We ran r2SCAN on orthorhombic CMgZr3 in Cmcm and found that its L* (CIELAB colour) is 71, its CIELAB red-green coordinate a* is 7, its CIELAB yellow-blue coordinate b* is 1 and its CIELAB chroma C* is 7.

We ran r²SCAN+rVV10 on Rb2PaPu2Se6 in C2/m and found that its calculated minimum direct band gap is 0.21 eV and its calculated band gap with SOC is 0.20 eV.

When monoclinic Ag3Cl6I2Np in C2/m is calculated with r²SCAN+rVV10, the net magnetic moment μ is 0.18 μB/atom.

When tetragonal InSc6Sn in P4/mmm is calculated with r2SCAN, the n(Sc 3d) per atom summed over filled states is 1.9, the DOS-weighted average of E − E_F over occupied Sc 3d states is -1.16 eV, the n(In 5s) per atom summed over filled states is 1.2, the DOS-weighted average of E − E_F over occupied In 5s states is -5.90 eV, the n(In 5p) per atom summed over filled states is 2.9 and the DOS-weighted average of E − E_F over occupied In 5p states is -1.90 eV.

When triclinic C12H10CuN4O11 in P-1 is calculated with r²SCAN+rVV10, the net magnetic moment μ is 0.03 μB/atom.

When trigonal barium cadmium niobate (Ba3CdNb2O9) in P-3m1 is calculated with r2SCAN, the electron effective mass m* is 1.50 m_0.

We ran r²SCAN+rVV10 on rhombohedral Ho3K3S8Zr in R-3m and found that its ⟨q_Bader⟩(K) is 0.82 e, its ⟨q_Bader⟩(Ho) is 1.97 e, its ⟨q_Bader⟩(Zr) is 2.24 e and its ⟨q_Bader⟩(S) is -1.32 e.

When rhombohedral AuBr2Rb in R-3m is calculated with HSE06, the calculated minimum direct band gap is 4.94 eV, the calculated band gap with SOC is 4.18 eV and the calculated smallest direct gap including spin–orbit coupling (SOC) is 4.63 eV.

When cubic Cu2HfSc in Fm-3m is calculated with r2SCAN, the ⟨q_Bader⟩(Sc) is 1.54 e, the ⟨q_Bader⟩(Hf) is 1.31 e and the ⟨q_Bader⟩(Cu) is -1.43 e.

When rhombohedral CeNaO6Ti2 in R32 is calculated with r²SCAN+U, the effective mass of holes in the a–b plane is 19 m_0 and the effective hole mass along the crystallographic c axis is 20 m_0.

We ran r²SCAN+U on monoclinic CsNpO6Pu in C2/m and found that its energy above the convex hull is 51 meV per atom and its ρ is 6.87 g/cm^3.

When rhombohedral Fe8Hf3V in R3m is calculated with r2SCAN, the K_0 is 151 GPa.

When monoclinic HfPd4Sc in C2/m is calculated with r2SCAN, the reflectivity for light of wavelength 450 nm is 36 %, the reflectivity for light of wavelength 550 nm is 38 %, the reflectivity for light of wavelength 633 nm is 40 % and the reflectivity for light of wavelength 650 nm is 41 %.

We ran HSE06 on cubic O6TeW in Fm-3m and found that its calculated VBM–CBM gap is 3.33 eV.

We ran r2SCAN on tetragonal MgRh2Ti in P4/mmm and found that its reflectivity for light of wavelength 450 nm is 46 %, its reflectivity for light of wavelength 550 nm is 47 %, its reflectivity for light of wavelength 633 nm is 51 % and its reflectivity for light of wavelength 650 nm is 52 %.

We ran r2SCAN on monoclinic Bi2F8Sn in C2/m and found that its n(Sn 5p) per atom summed over filled states is 0.6, its tin 5p band centre (filled states only, valence band top at zero) is -3.77 eV, its n(F 2p) per atom summed over filled states is 5.6 and its fluorine 2p band centre (filled states only, valence band top at zero) is -3.03 eV.